Computed values

crystal  space group  case  theory  remark  interatomic distance between Y and the 3rd through 4th nearest of the silicon atoms neighboring it or its unrelaxed position [Å]  longitudinal spring constant between yttrium and its 3rd through 4th nearest silicon atoms among the neighbors of its relaxed and initial positions [eV/Å²]
4H-SiC  P63mc  Y on C's site, 4H polytype, quasi-cubic (k) C site, charge +3, Y relaxed off the site, like an interstitial beside a vacancy  DFT-HSE06  from a small supercell, whose images affect the defect strongly  2.74  6.3